First-principles data

formula	theory	remark	adsorption energy relative to the free atom (negative = bound) [eV]
a single Co adatom on Ta(110) with Ru in a quarter of its top layer	RPBE	the same calculation in r2SCAN+rVV10 missed its lab check on metal adatoms; the added element's arrangement is assumed	-4.001
single Ga adatom on the W(100) surface	r²SCAN+rVV10	this method missed its lab check on metal adatoms; the program warned about an electronic state; the slab's magnetism may be an artefact	-4.846
a single Co adatom on Ru(0001) with Pd in a quarter of its top layer	r²SCAN+rVV10	this method missed its lab check on metal adatoms; the added element's arrangement is assumed	-4.024
single Sb adatom on the Al(110) surface	r²SCAN+rVV10	not checked against measurements	-3.723
a single Si adatom on bare WC(0001), ending in W	r²SCAN+rVV10	not checked against measurements	-5.150
single V adatom on 1L-MoSe2	rev-vdW-DF2	the same calculation in r2SCAN+rVV10 missed its lab check on metal adatoms; a closer site of lower spin may have been missed	-2.153
isolated Pt adatom on graphene under 1.5% biaxial tensile strain	rev-vdW-DF2	the same calculation in r2SCAN+rVV10 missed its lab check on metal adatoms	-1.962
single Pt adatom on clean MgO(100)	rev-vdW-DF2	the same calculation in r2SCAN+rVV10 missed its lab check on metal adatoms	-2.654